Computed values

With HSE06//r2SCAN+rVV10, we obtain for the removal of one surface atom as GaH(g) on initially bare GaAs(110), after adsorbing 4.4 H per nm² (1.35 nm² cell) (remark: not checked against measurements; an upper bound) a removal energy of the most easily removed site found, with surface species providing any ligands of 4.04 eV.

Calculations on the removal of one surface atom as Co(g) on clean CoSi2(111) (Si-Co-Si trilayer at the surface) after uptake of 12.8 Br/nm² (A = 1.10 nm² per surface cell) with rev-vdW-DF2//r2SCAN+rVV10 (remark: not checked against measurements; a rebuilt layer, which a real surface needn't reach; an upper bound) yield a removal energy of the most easily removed site found, with surface species providing any ligands of 6.48 eV.

Calculations on the removal of one surface atom as NbF3(g) on F-covered Nb(110) at a coverage of 26.1 F atoms/nm², starting from the clean surface (A = 0.92 nm² per surface cell) with r2SCAN+rVV10 (remark: not checked against measurements; a rebuilt layer, which a real surface needn't reach; an upper bound) yield a removal energy of the most easily removed site found, with surface species providing any ligands of 4.81 eV.

With rev-vdW-DF2//r2SCAN+rVV10, we obtain for the removal of one surface atom as SiI(g) on initially bare Si(111), with adatoms and rest atoms (2×2), after adsorbing 3.9 I per nm² (1.53 nm² cell) (remark: not checked against measurements; a rebuilt layer, which a real surface needn't reach; an upper bound) a removal energy of the most easily removed site found, with surface species providing any ligands of 4.68 eV.

Calculations on the removal of one surface atom as Si(g) on 3.3 O atoms nm⁻² on initially bare Si0.5Ge0.5(100) with p(2×2) buckled dimers (A = 1.23 nm² per surface cell) with HSE06//r2SCAN+rVV10 (remark: not checked against measurements; a rebuilt layer, which a real surface needn't reach; an upper bound; one random arrangement of the alloy) yield a removal energy of the most easily removed site found, with surface species providing any ligands of 6.71 eV.

Calculations on the removal of one surface atom as RhBr3(g) on Br-covered Rh(100) at a coverage of 13.9 Br atoms/nm², starting from the clean surface (A = 1.15 nm² per surface cell) with r2SCAN+rVV10 (remark: not checked against measurements; a rebuilt layer, which a real surface needn't reach; an upper bound; its electronic state is in doubt; r2SCAN+rVV10's magnetism here may be an artefact) yield a removal energy of the most easily removed site found, with surface species providing any ligands of 4.50 eV.

Calculations on the removal of one surface atom as H2O(g) on hydroxylated α-Al2O3(1-102), with 4.1 terminal OH and 4.1 bridging OH per nm², after adsorbing 6.6 HCl per nm² (1.22 nm² cell) with HSE06//r2SCAN+rVV10 (remark: not checked against measurements; a rebuilt layer, which a real surface needn't reach; an upper bound; the starting surface has a lower form) yield a removal energy of the most easily removed site found, with surface species providing any ligands of 0.35 eV.

Calculations on the removal of one surface atom as IrF6(g) on F-covered Ir(100) at a coverage of 20.4 F atoms/nm², starting from the clean surface (A = 1.18 nm² per surface cell) with RPBE//r2SCAN+rVV10 (remark: not checked against measurements; a rebuilt layer, which a real surface needn't reach; an upper bound) yield a removal energy of the most easily removed site found, with surface species providing any ligands of -0.35 eV.